{"compound": "trigonal ordered Sn0.75Si0.25", "space_group": "P3m1, trigonal", "system": "-2.25% uniaxial deformation along [0001]", "method": "PET-OMat-S (machine-learned potential)", "strain energy [meV/atom]": 4.183, "applied uniaxial stress (σ > 0 for tension) [GPa]": -1.885}
{"compound": "Mg4ZrTiO8", "space_group": "C2/m", "system": "+1.5% uniaxial strain along [001]", "method": "MACE-MPA-0+D3(BJ) (machine-learned potential)", "strain energy [meV/atom]": 1.884, "applied uniaxial stress (σ > 0 for tension) [GPa]": 3.470}